AgNiTe4 (P2/m) / r2SCAN+rVV10 / number of 4d electrons per silver atom in filled states 9.8 / DOS-weighted average of E − EF over occupied Ag 4d states -4.99 eV / number of 3d electrons per nickel atom in filled states 8.8 / DOS-weighted average of E − EF over occupied Ni 3d states -2.42 eV / number of 5s electrons per tellurium atom in filled states 1.9 / DOS-weighted average of E − EF over occupied Te 5s states -11.62 eV
Na2Hg(SO4)2 (C2/c) / DFT-r2SCAN / number of 5d electrons per mercury atom in filled states 9.9 / Hg 5d-band center vs. VBM (occupied states) -4.53 eV / number of 3p electrons per sulfur atom in filled states 1.2 / S 3p-band center vs. VBM (occupied states) -6.31 eV / number of 2p electrons per oxygen atom in filled states 4.9 / O 2p-band center vs. VBM (occupied states) -3.09 eV
Sr2LaIr9 (R-3m) / DFT-r2SCAN / number of 5d electrons per lanthanum atom in filled states 2.2 / DOS-weighted average of E − EF over occupied La 5d states -3.03 eV / number of 4f electrons per lanthanum atom in filled states 0.2 / DOS-weighted average of E − EF over occupied La 4f states -1.90 eV / number of 5d electrons per iridium atom in filled states 8.0 / DOS-weighted average of E − EF over occupied Ir 5d states -2.79 eV
CsCl-type SrTe (Pm-3m) / r2SCAN+rVV10 / number of 5s electrons per tellurium atom in filled states 1.9 / Te 5s-band center vs. VBM (occupied states) -10.65 eV / number of 5p electrons per tellurium atom in filled states 5.4 / Te 5p-band center vs. VBM (occupied states) -2.26 eV
Fr2SnCl4 (I4/mmm) / r2SCAN+rVV10 / number of 5s electrons per tin atom in filled states 1.9 / Sn 5s-band center vs. VBM (occupied states) -5.64 eV / number of 5p electrons per tin atom in filled states 1.4 / number of 3p electrons per chlorine atom in filled states 5.6 / Cl 3p-band center vs. VBM (occupied states) -3.64 eV
Pd4Si (P4/nbm) / DFT-r2SCAN / number of 4d electrons per palladium atom in filled states 9.3 / DOS-weighted average of E − EF over occupied Pd 4d states -2.96 eV / number of 3p electrons per silicon atom in filled states 2.5 / DOS-weighted average of E − EF over occupied Si 3p states -4.75 eV
Ni3ZnGa3 (Ia-3d) / DFT-r2SCAN / number of 3d electrons per nickel atom in filled states 8.9 / DOS-weighted average of E − EF over occupied Ni 3d states -2.20 eV / number of 3d electrons per zinc atom in filled states 10 / DOS-weighted average of E − EF over occupied Zn 3d states -7.56 eV / number of 4s electrons per gallium atom in filled states 1.2 / DOS-weighted average of E − EF over occupied Ga 4s states -7.39 eV
C40H18F10O8 (P-1) / r2SCAN+rVV10 / number of 2p electrons per carbon atom in filled states 2.5 / C 2p-band center vs. VBM (occupied states) -5.48 eV / number of 1s electrons per hydrogen atom in filled states 0.7 / H 1s-band center vs. VBM (occupied states) -6.01 eV / number of 2p electrons per oxygen atom in filled states 4.4 / O 2p-band center vs. VBM (occupied states) -4.41 eV
Sc9Zr4In11 (Cmmm) / DFT-r2SCAN / number of 5p electrons per indium atom in filled states 2.4 / DOS-weighted average of E − EF over occupied In 5p states -2.63 eV
Hf5MnSb2 (I4/mcm) / DFT-r2SCAN / number of 5p electrons per antimony atom in filled states 3.6 / DOS-weighted average of E − EF over occupied Sb 5p states -4.00 eV
Li3Cu2HP4O14 (P-1) / r2SCAN+U / number of 2p electrons per oxygen atom in filled states 5.1 / O 2p-band center vs. VBM (occupied states) -2.99 eV
Cs2HgB9Se9 (P-1) / DFT-r2SCAN / number of 5p electrons per cesium atom in filled states 6.0 / Cs 5p-band center vs. VBM (occupied states) -7.93 eV / number of 5d electrons per mercury atom in filled states 9.9 / Hg 5d-band center vs. VBM (occupied states) -6.23 eV / number of 2p electrons per boron atom in filled states 2.3 / number of 4p electrons per selenium atom in filled states 4.4
C7H13BCl3NTi (P2_1) / r2SCAN+rVV10 / number of 2p electrons per boron atom in filled states 1.7 / B 2p-band center vs. VBM (occupied states) -3.78 eV / number of 2p electrons per carbon atom in filled states 3.1 / C 2p-band center vs. VBM (occupied states) -4.69 eV / number of 3p electrons per chlorine atom in filled states 5.4 / Cl 3p-band center vs. VBM (occupied states) -2.84 eV
C14H16N2S2 (P2_1/c) / r2SCAN+rVV10 / number of 2p electrons per carbon atom in filled states 2.8 / C 2p-band center vs. VBM (occupied states) -4.43 eV / number of 1s electrons per hydrogen atom in filled states 0.7 / H 1s-band center vs. VBM (occupied states) -5.26 eV / number of 2p electrons per nitrogen atom in filled states 3.6 / N 2p-band center vs. VBM (occupied states) -2.52 eV
Cu2NiV3(PO4)6 (P1) / r2SCAN+U / number of 3d electrons per copper atom in filled states 9.2 / Cu 3d-band center vs. VBM (occupied states) -2.58 eV / number of 3d electrons per nickel atom in filled states 8.2 / Ni 3d-band center vs. VBM (occupied states) -2.23 eV / number of 3d electrons per vanadium atom in filled states 2.9 / V 3d-band center vs. VBM (occupied states) -3.84 eV
RuPtZnAl (F-43m) / DFT-r2SCAN / number of 3p electrons per aluminum atom in filled states 2.4 / DOS-weighted average of E − EF over occupied Al 3p states -4.23 eV
PaVO4F (C2/m) / DFT-r2SCAN / number of 6d electrons per protactinium atom in filled states 1.4 / Pa 6d-band center vs. VBM (occupied states) -6.03 eV / number of 5f electrons per protactinium atom in filled states 1.4 / Pa 5f-band center vs. VBM (occupied states) -4.60 eV / number of 3d electrons per vanadium atom in filled states 3.0 / V 3d-band center vs. VBM (occupied states) -4.31 eV
TaVPt14 (P4/mmm) / DFT-r2SCAN / number of 5d electrons per tantalum atom in filled states 3.7 / DOS-weighted average of E − EF over occupied Ta 5d states -4.08 eV / number of 3d electrons per vanadium atom in filled states 3.7 / DOS-weighted average of E − EF over occupied V 3d states -2.34 eV / number of 5d electrons per platinum atom in filled states 8.9 / DOS-weighted average of E − EF over occupied Pt 5d states -3.56 eV
Y2Ga3 (Fdd2) / DFT-r2SCAN / number of 4d electrons per yttrium atom in filled states 2.0 / DOS-weighted average of E − EF over occupied Y 4d states -1.97 eV / number of 4s electrons per gallium atom in filled states 1.1 / DOS-weighted average of E − EF over occupied Ga 4s states -6.43 eV / number of 4p electrons per gallium atom in filled states 2.2 / DOS-weighted average of E − EF over occupied Ga 4p states -2.75 eV
LaY2In2 (P-1) / DFT-r2SCAN / number of 5s electrons per indium atom in filled states 1.2 / DOS-weighted average of E − EF over occupied In 5s states -5.52 eV / number of 5p electrons per indium atom in filled states 2.3 / DOS-weighted average of E − EF over occupied In 5p states -1.63 eV
BiInSn2Br8 (P-1) / r2SCAN+rVV10 / number of 6s electrons per bismuth atom in filled states 2.0 / Bi 6s-band center vs. VBM (occupied states) -10.59 eV / number of 6p electrons per bismuth atom in filled states 2.0 / number of 5s electrons per indium atom in filled states 2.0 / In 5s-band center vs. VBM (occupied states) -2.33 eV / number of 5p electrons per indium atom in filled states 0.8
RbGdTe2 (R-3m) / r2SCAN+rVV10 / number of 4p electrons per rubidium atom in filled states 6.0 / Rb 4p-band center vs. VBM (occupied states) -11.08 eV / number of 5d electrons per gadolinium atom in filled states 1.8 / number of 4f electrons per gadolinium atom in filled states 7.1 / Gd 4f-band center vs. VBM (occupied states) -5.08 eV / number of 5s electrons per tellurium atom in filled states 1.7
Zr6CuSe2 (P-62m) / DFT-r2SCAN / number of 4d electrons per zirconium atom in filled states 3.2 / DOS-weighted average of E − EF over occupied Zr 4d states -1.79 eV / number of 3d electrons per copper atom in filled states 9.5 / DOS-weighted average of E − EF over occupied Cu 3d states -3.77 eV / number of 4p electrons per selenium atom in filled states 4.4 / DOS-weighted average of E − EF over occupied Se 4p states -5.61 eV
MnInF4 (P-1) / r2SCAN+U / number of 3d electrons per manganese atom in filled states 5.1 / Mn 3d-band center vs. VBM (occupied states) -2.39 eV / number of 5s electrons per indium atom in filled states 0.9 / In 5s-band center vs. VBM (occupied states) -4.04 eV / number of 5p electrons per indium atom in filled states 0.8 / In 5p-band center vs. VBM (occupied states) -4.06 eV
C6H8N4O4 (Cc) / r2SCAN+rVV10 / number of 2p electrons per nitrogen atom in filled states 3.1 / N 2p-band center vs. VBM (occupied states) -6.04 eV
Ta4MnPt5 (P4/mmm) / DFT-r2SCAN / number of 5d electrons per tantalum atom in filled states 4.0 / DOS-weighted average of E − EF over occupied Ta 5d states -2.87 eV / number of 3d electrons per manganese atom in filled states 5.5 / DOS-weighted average of E − EF over occupied Mn 3d states -3.45 eV / number of 5d electrons per platinum atom in filled states 8.8 / DOS-weighted average of E − EF over occupied Pt 5d states -4.37 eV
RaGdSi4N7 (P6_3mc) / DFT-r2SCAN / number of 2p electrons per nitrogen atom in filled states 4.5 / N 2p-band center vs. VBM (occupied states) -3.10 eV
PaO(OH)Se (P2_1/m) / DFT-r2SCAN / number of 6d electrons per protactinium atom in filled states 1.7 / Pa 6d-band center vs. VBM (occupied states) -4.69 eV / number of 5f electrons per protactinium atom in filled states 1.5 / Pa 5f-band center vs. VBM (occupied states) -3.27 eV / number of 2p electrons per oxygen atom in filled states 4.7 / O 2p-band center vs. VBM (occupied states) -5.01 eV
MnTi2NbO8 (Cmmm) / r2SCAN+U / number of 2p electrons per oxygen atom in filled states 4.9 / O 2p-band center vs. VBM (occupied states) -3.45 eV
NiSiAsO (P4/nmm) / DFT-r2SCAN / number of 3d electrons per nickel atom in filled states 8.8 / DOS-weighted average of E − EF over occupied Ni 3d states -2.61 eV / number of 3p electrons per silicon atom in filled states 1.3 / DOS-weighted average of E − EF over occupied Si 3p states -5.43 eV / number of 4s electrons per arsenic atom in filled states 1.8 / DOS-weighted average of E − EF over occupied As 4s states -11.24 eV
Cs3TlMn2Cl9 (P-3m1) / r2SCAN+U+rVV10 / number of 5p electrons per cesium atom in filled states 6.0 / DOS-weighted average of E − EF over occupied Cs 5p states -7.06 eV / number of 6s electrons per thallium atom in filled states 1.5 / DOS-weighted average of E − EF over occupied Tl 6s states -4.08 eV / number of 6p electrons per thallium atom in filled states 1.1 / number of 3d electrons per manganese atom in filled states 5.2
La8RhAg2 (C2/m) / DFT-r2SCAN / number of 4d electrons per silver atom in filled states 9.7 / DOS-weighted average of E − EF over occupied Ag 4d states -5.09 eV